[r²SCAN] RhIr (C2/m, monoclinic): bare Drude plasma energy = 7.79 eV, lowest bare plasma energy over all polarisations = 7.34 eV, plasmonic figure of merit −ε′/ε″ at 633 nm = 0.41, solar absorptance α_s (opaque) = 23 %, daylight transmittance of a 10 nm film = 9 %, spectral width of the hyperbolic regime = 0.00 eV
[r²SCAN] HfZrZn (Fmmm, orthorhombic): bare Drude plasma energy = 2.93 eV, lowest bare plasma energy over all polarisations = 2.65 eV, first (lowest) plasmon energy = 16.45 eV, plasmonic figure of merit −ε′/ε″ at 633 nm = 0.23, solar absorptance α_s (opaque) = 38 %, daylight transmittance of a 10 nm film = 21 %
[r²SCAN] La3Pd2Al4 (C2/m, monoclinic): bare Drude plasma energy = 2.51 eV, lowest bare plasma energy over all polarisations = 1.92 eV, first (lowest) plasmon energy = 12.50 eV, plasmonic figure of merit −ε′/ε″ at 633 nm = 0.13, solar absorptance α_s (opaque) = 42 %, daylight transmittance of a 10 nm film = 25 %
[r²SCAN] Y2WRu5B2 (P4/mbm, tetragonal): bare Drude plasma energy = 3.49 eV, lowest bare plasma energy over all polarisations = 2.95 eV, first (lowest) plasmon energy = 13.62 eV, solar absorptance α_s (opaque) = 45 %, daylight transmittance of a 10 nm film = 15 %, spectral width of the hyperbolic regime = 0.00 eV